Calculated properties

- orthorhombic NiSi [Pnma, #62], random distribution of interstitial hydrogen, concentration of 3.1 per 100 host sites: r2SCAN on PBEsol geometries approximate percentage of the projected density of states at EF on Ni atoms 81 %, approximate percentage of the projected density of states at EF on Si atoms 19 %, approximate percentage of the projected density of states at EF on H atoms 0.0 %